{"compound": "gas-phase protolysis MnCp2 + HI → MnCpI + CpH", "method": "ωB97M-V//ωB97X-D3(BJ)", "quantum tunnelling correction factor at 100 °C from the Eckart model for the highest transition state": 1, "quantum tunnelling correction factor at 200 °C from the Eckart model for the highest transition state": 1, "quantum tunnelling correction factor at 300 °C from the Eckart model for the highest transition state": 1, "quantum tunnelling correction factor at 400 °C from the Eckart model for the highest transition state": 1}
{"compound": "the gas-phase protolysis IrF6 + CH3CH2OH → Ir(CH3CH2O)F5 + HF", "method": "ωB97M-V//ωB97X-D3(BJ)", "quantum tunnelling correction factor at 100 °C from the Eckart model for the highest transition state": 1, "quantum tunnelling correction factor at 200 °C from the Eckart model for the highest transition state": 1, "quantum tunnelling correction factor at 300 °C from the Eckart model for the highest transition state": 1, "quantum tunnelling correction factor at 400 °C from the Eckart model for the highest transition state": 1}